First-principles data

Compound, Space group, Theory, Remark, Result, experiment
CsGdCdS3, Cmcm, hybrid DFT (HSE06), -, theoretical min. direct gap 3.74 eV, -
CdRu15C64O64, C2/m, hybrid DFT (HSE06), -, theoretical min. direct gap 2.85 eV; theoretical band gap in the presence of spin-orbit coupling 2.85 eV, -
K2CrO3, Cmc2_1, hybrid DFT (HSE06), -, theoretical min. direct gap 2.85 eV, -
CsSm5Te8, C2/m, hybrid DFT (HSE06), 4f levels left out, theoretical min. direct gap 1.67 eV; theoretical band gap in the presence of spin-orbit coupling 1.26 eV, -
Mg2HgCdSe4, I-42m, hybrid DFT (HSE06), -, theoretical min. direct gap 1.98 eV; theoretical band gap in the presence of spin-orbit coupling 1.85 eV, -
Ba3Si2As4, C2/c, hybrid DFT (HSE06), -, theoretical min. direct gap 1.46 eV; theoretical band gap in the presence of spin-orbit coupling 1.35 eV; volumetric mass density 4.62 g/cm3; energy relative to competing phases -20 meV atom⁻¹, -
SrBeSbH, P4/nmm, hybrid DFT (HSE06), -, theoretical min. direct gap 1.04 eV; theoretical band gap in the presence of spin-orbit coupling 0.80 eV, -
Suzuki-type Na6MgCl8, -, hybrid DFT (HSE06), -, theoretical min. direct gap 6.74 eV, -
Ca3SeO6, R-3, hybrid DFT (HSE06), -, theoretical min. direct gap 5.20 eV, -
MgZr2O5, Cmcm, hybrid DFT (HSE06), -, theoretical min. direct gap 6.17 eV; theoretical band gap in the presence of spin-orbit coupling 6.04 eV, -
Ca12Fe8Zr7Si5O48, P-1, r²SCAN+U, -, theoretical min. direct gap 3.07 eV, -
NaBa3IrO6, R-3c, DFT (r2SCAN), -, theoretical min. direct gap 0.28 eV, -
Be2GeSiN4, Pc, hybrid DFT (HSE06), -, theoretical min. direct gap 6.17 eV; volumetric mass density 4.17 g/cm3; energy relative to competing phases 3 meV atom⁻¹, -
chalcopyrite CuBSe2, I-42d, hybrid DFT (HSE06), -, theoretical min. direct gap 2.36 eV; theoretical band gap in the presence of spin-orbit coupling 2.32 eV, -
Ra4Sb4Se11, Pnnm, hybrid DFT (HSE06), -, theoretical min. direct gap 1.77 eV, -
Cu(CO)(HSO4), P2_1/c, hybrid DFT (HSE06), -, theoretical min. direct gap 5.24 eV, -
lithium aluminum ditelluride (LiAlTe2), I-42d, hybrid DFT (HSE06), -, theoretical min. direct gap 3.09 eV; theoretical band gap in the presence of spin-orbit coupling 2.85 eV, -
TlSrPS4, Pnma, hybrid DFT (HSE06), -, theoretical min. direct gap 2.99 eV; theoretical band gap in the presence of spin-orbit coupling 2.85 eV, -
magnesium zirconium trioxide (MgZrO3), R-3, hybrid DFT (HSE06), -, theoretical min. direct gap 6.25 eV; theoretical band gap in the presence of spin-orbit coupling 6.23 eV, -
Ra2AgScO4, P4/mmm, hybrid DFT (HSE06), -, theoretical min. direct gap 3.45 eV, -
CdInSbTe, R3m, hybrid DFT (HSE06), -, theoretical min. direct gap 0.73 eV, -
CuHg2GaS4, I-4, DFT (r2SCAN), -, theoretical min. direct gap 0.18 eV, -
SrIn2P2, P6_3/mmc, hybrid DFT (HSE06), -, theoretical min. direct gap 1.02 eV, -
chalcopyrite cadmium germanium diphosphide, -, hybrid DFT (HSE06), -, theoretical min. direct gap 1.59 eV, "band gap 1.8 eV (chalcopyrite, 298 K)"